We ran r²SCAN+U on BiMg2FeO6 (R3) and found that its first moment of the normalized bismuth partial phonon density of states is 158 cm^-1, its first moment of the normalized magnesium partial phonon density of states is 328 cm^-1, its first moment of the normalized iron partial phonon density of states is 238 cm^-1 and its first moment of the normalized oxygen partial phonon density of states is 428 cm^-1. When Ag3P11 (Cm) is calculated with DFT (r2SCAN), the Raman shift of the strongest line is 390 cm^-1, the integrated intensity of the strongest Raman line as a percentage of the total is 15, the differential Raman cross section per unit volume of the strongest line is 3800 ×10⁻⁹ per cm per sr, the spectrally integrated Raman efficiency (all bands) is 25000 ×10⁻⁹ per cm per sr and the mean optical dielectric constant is 10.53. When Ag2BeGeS4 (I-4) is calculated with DFT (r2SCAN), the Raman shift of the strongest line is 362 cm^-1, the integrated intensity of the strongest Raman line as a percentage of the total is 49, the differential Raman cross section per unit volume of the strongest line is 4400 ×10⁻⁹ per cm per sr, the spectrally integrated Raman efficiency (all bands) is 8900 ×10⁻⁹ per cm per sr and the mean optical dielectric constant is 6.46. When BaSr2As2 (P-3m1) (at T = 300 K) is calculated with r²SCAN+rVV10, the κL along a in a single 100 nm grain is 1.6 W/mK, the grain-interior phonon thermal conductivity parallel to b at 100 nm grain size is 1.6 W/mK and the lattice contribution to the thermal conductivity along c within one grain of size 100 nm is 1.7 W/mK. We ran r²SCAN and r²SCAN+rVV10 on In2Te3 (Imm2) and found that its ε(0) is 12.8. When In2Te3 (α, F-43m) is measured, the static permittivity is 16. When BaSrMnWO6 (F-43m) is calculated with r²SCAN+U, the energy above the convex hull is 19 meV per atom and the density is 6.89 g/cm3. We ran r²SCAN + SOC on PdB2O4 (I-42d) (remark: The undoped crystal's own electrons and holes change the coefficient by 10 μV/K or more up to 10¹⁹ per cm³ at 900 K, and the second set's often at heavier doping and lower temperature too. Those values hang on the gap, and on giving electrons and holes the same relaxation time. r2SCAN usually makes a gap too narrow. HSE06 gives these bands a gap of 2.92 eV) and found that its intrinsic a-axis conductivity per unit relaxation time (σa/τ) at T = 600 K is 0.00010 ×10¹⁸ per Ω m s, its intrinsic a-axis conductivity per unit relaxation time (σa/τ) at T = 900 K is 0.0079 ×10¹⁸ per Ω m s, its undoped electrical conductivity over relaxation time along the c axis at 600 K is 3.3e-05 ×10¹⁸ per Ω m s and its undoped electrical conductivity over relaxation time along the c axis at 900 K is 0.0023 ×10¹⁸ per Ω m s. When Ag2CdSiTeSe3 (Cm) is calculated with r²SCAN+rVV10 and r²SCAN, the wavenumber of the most intense infrared band is 372 cm^-1, the intensity of the strongest infrared line is 387 km/mol, the ΣI_IR is 1531 km/mol and the largest ωLO among the polar modes is 420 cm^-1. When Li4NpO5 (I4/m) is calculated with DFT (r2SCAN) (remark: without LO-TO splitting), the highest phonon wavenumber at q = 0 (without LO–TO splitting) is 707 cm^-1. When CuHg2BS4 (I-4) is calculated with DFT (r2SCAN), the highest electromechanical coupling k² in the thickness-shear mode is 5.6 %, the largest effective transverse piezoelectric coefficient of a clamped film is 0.66 C m⁻² and the energy harvesting figure of merit in the optimum orientation is 2.5 GPa. We ran r²SCAN+rVV10 on RhOF (Pmmn) (remark: without LO-TO splitting) and found that its highest phonon wavenumber at q = 0 (without LO–TO splitting) is 613 cm^-1. We ran DFT (r2SCAN) on Th2N2S (P-3m1) (at T = 300 K) and found that its cubic anharmonicity of the forces at classical thermal amplitudes as a percentage of the harmonic term is 12, its four-phonon scattering as a percentage of all scattering of heat-carrying phonons is 5 and its coherence contribution to lattice thermal conductivity in percent is 0.00. When ordered AlSb0.125As0.875 (F-43m) is calculated with DFT (r2SCAN), the powder d_eff is 25.5 pm/V, the maximum second-order NLO coefficient d for co-polarized fundamental and SH waves is 34.8 pm/V, the index of refraction is 2.921 and the Miller's delta is 0.060 pm/V. We ran r²SCAN+U on BaMn(BO3)2 (R-3) (at 300 K) and found that its 50% thermal conductivity accumulation frequency at 100 nm grain size is 102 cm^-1 and its 90% thermal conductivity accumulation frequency at 100 nm grain size is 330 cm^-1. We ran r²SCAN+rVV10 and r²SCAN on Rb4Al2S5 (Pna21) and found that its wavenumber of the most intense infrared band is 472 cm^-1, its intensity of the strongest infrared line is 906 km/mol, its ΣI_IR is 2948 km/mol and its largest ωLO among the polar modes is 519 cm^-1. We ran DFT (r2SCAN) on Na2GeS3 (P21/c) and found that its one-dimensional r.m.s. amplitude of vibration of sodium atoms at 298 K is 0.172 Å, its one-dimensional r.m.s. amplitude of vibration of germanium atoms at 298 K is 0.112 Å and its one-dimensional r.m.s. amplitude of vibration of sulfur atoms at 298 K is 0.134 Å.